Calculated properties

compound  symmetry  case  theory  remark  ΔEf [eV]
cadmium diarsenide (CdAs2)  P4_12_12, tetragonal  neutral hydrogen interstitial (H(i)), 24-site supercell, μ_As at the As-rich limit  BEEF-vdW  doubtful  1.1
Pt3S4Te2  C2/m  neutral Te vacancy, 27-atom cell, from the pure elements  r²SCAN+D3(BJ)  -  2.0
MgHf3Pd4  P4/mmm  neutral Hf vacancy (site 1 of 3), 32-atom cell, from the pure elements  r²SCAN+rVV10  doubtful: it includes the strain energy of another functional's geometry  1.6
magnesium iron hexahydride (Mg2FeH6)  Fm-3m, cubic  neutral vacant magnesium site (VMg), 36-atom supercell, referenced to the pure elements  DFT-r2SCAN  -  4.5